Simulation summary

When Se-site Te (2-fold site) in a sheet of SnWS2Se2 (Te doping level: 25%) is calculated with rev-vdW-DF2, the density of states within about 0.4 eV of the Fermi level is 0.418 states/eV per atom.
We ran r2SCAN on a neutral vacant Mo site (next to 9 Mo and 5 Ta) in MoTa (space group P4mm) (24-site supercell) and found that its mean outward shift of the defect site's first shell of neighbours is -0.013 Å and its largest shift of a host atom is 0.031 Å.
When MgZnVO4 (space group Imma) is calculated with r2SCAN, the net moment is 0.1 μB/atom.
We ran HSE06 on the RuSc6P2(10-10) surface (space group P-62m) (12.4-Å-thick slab) and found that its density of states within about 0.2 eV of the Fermi level is 0.626 states/eV per atom.
We ran r2SCAN+SOC on a neutral Sb vacancy (4-fold site) in La2Pd4AgSb3 (space group P-4m2) (30-atom cell) and found that its density of states within about 0.4 eV of the Fermi level is 0.498 states/eV per atom.
We ran PBEsol on LiLaPd (space group P-62m) and found that its volume is 22 Å³/atom.
We ran MACE-MPA-0 (machine-learned potential) on Sn2Ge3SeTe4 (space group R3m) and found that its lowest optical phonon at the zone centre (negative if imaginary) is 29.21 cm⁻¹.
We ran MS1 on Ta6VFe (space group I4/mmm) and found that its density of states within about 0.4 eV of the Fermi level is 0.975 states/eV per atom.
We ran LAK on Al8Pt4MoTaTi2 (space group Fmm2) and found that its calculated band gap is 0.0 eV.
We ran r2SCAN on Ga3InCu (space group P21/m) and found that its shortest distance between two atoms is 2.472 Å.
We ran r2SCAN on Ta-site Hf in W3Ta2Ti (space group P4/mmm) (substituted fraction x = 1/8) and found that its density of states within about 0.4 eV of the Fermi level is 1.081 states/eV per atom.
When InSc2S (space group R-3m) is calculated with PBEsol, the calculated band gap is 0.0 eV.
We ran LDA on a sheet of In4Se3S and found that its calculated widest gap near the Fermi level is 1.387 eV and its calculated gap between filled and empty levels is 1.387 eV.
We ran r2SCAN on a neutral O interstitial in Zr2AgIn (space group P4/mmm) (32-atom cell, from the pure elements) and found that its defect formation energy is -3.7 eV.
When a neutral vacant N site in Sr4NaB3N6 (space group Im-3m) (28-site supercell) is calculated with SCAN+rVV10, the net spin moment of the cell is 0.925 μB and the largest spin moment on one atom is 0.102 μB.
When the CuPSe(0 0 1) surface (space group Pnma) (10.7-Å-thick slab) is calculated with MACE-MPA-0 (machine-learned potential), the surface energy is 0.8 J/m2.
We ran PBEsol on Co-site Bi in wurtz-kesterite SnCoLi2S4 (substituted fraction x = 1/4) and found that its substitution energy is 0.4 eV.
When the NiPt2Fe(1 0 0) surface (space group I-4m2) (7.4-Å-thick slab) is calculated with HISS, the density of states within about 0.2 eV of the Fermi level is 0.288 states/eV per atom, the spin polarisation near the Fermi level is -4.31 % and the largest spin moment on one atom is 3.539 μB.
We ran r2SCAN on N-site As (next to 3 Ca, 2 Hf and 1 Zr) in Zr2HfCa3N6 (space group C2/m) (substituted fraction x = 1/18) and found that its calculated widest gap near the Fermi level is 0.564 eV and its calculated gap between filled and empty levels is 0.564 eV.
We ran PBEsol on AlGaMgSe2STe (space group P1) (remark: doubtful: two programs disagree under PBEsol) and found that its hole mass (harmonic mean over directions) is 1.091 m_e.
We ran LDA on a freestanding sheet of NbF4 (space group I4/mmm) (thickness 1 layer) (remark: doubtful: it includes the strain energy of another functional's geometry) and found that its energy of formation is -3.0 eV/atom.
When InGeTe3 (space group P21/m) is calculated with HSE06, the density of states within about 0.2 eV of the Fermi level is 0.263 states/eV per atom.
When Li-site Zn in ZrBa2Li2S5 (space group C2/m) (substituted fraction x = 1/6) is calculated with HSE06 (remark: doubtful: it includes the strain energy of another functional's geometry), the substitution energy is 1.3 eV.
When Al2Ga2ZnMgO8 (space group Imm2) is calculated with WC, the energy of mixing from ZnGaAlO4 and MgGaAlO4 in the Imma structure is -1.690 meV/atom.
We ran PBEsol on In2Mg (space group I4/mmm) and found that its density of states within about 0.4 eV of the Fermi level is 0.433 states/eV per atom.
When the double perovskite ZrLa2MgO6(0 1 0) surface (11.5-Å-thick slab) is calculated with r2SCAN, the electron affinity is 1.8 eV.
When OsCs2O2Cl4 (space group I4/mmm) is calculated with r2SCAN, the energy of formation is -1.5 eV/atom.
When a freestanding sheet of FeSr2O3Br (space group P4/nmm) (thickness 1 layer) is calculated with HSE06+D3(BJ), the net moment is 0.7 μB/atom.
When a neutral Bi vacancy (9-fold site) in Ba7Bi3O2 (space group I4/mmm) (24-atom cell, from the pure elements) is calculated with r2SCAN+SOC (remark: doubtful: it includes the strain energy of another functional's geometry), the defect formation energy is 4.0 eV.
When the Ru4NbY3(1 1 0) surface (space group P4/mmm) (11.6-Å-thick slab) is calculated with HSE06, the density of states within about 0.2 eV of the Fermi level is 0.439 states/eV per atom.
We ran PET-OMat-S (machine-learned potential) on Ta-site Sc in Cr2Ta (space group Fd-3m) (substituted fraction x = 1/8) and found that its substitution energy is 0.5 eV.
When a neutral S-on-Te antisite defect (site 1 of 2) in TeS (space group P212121) (S-rich environment, 32 atoms per supercell) is calculated with HSE06+D3(BJ) (remark: doubtful: it includes the strain energy of another functional's geometry), the defect formation energy is 0.0 eV.